Computed values

optB88-vdW//r²SCAN+rVV10 predicts that the reaction O-H* + HfCpCl3 → O-Hf(C5H5)Cl2* + HCl (HfCpCl3 = trichloro(cyclopentadienyl)hafnium) on amorphous Ta2O5 with 4.7 OH per nm² (1.27 nm² cell) (remark: not checked against measurements; one patch of a glass that a learned potential made; other bonds change too; the slab has a lower form) has a reaction energy to the adsorbed products, relative to the separated reactants of -1.46 eV, a reaction energy including product desorption, relative to the separated reactants of -0.91 eV and an E_des of the gaseous product of 0.54 eV.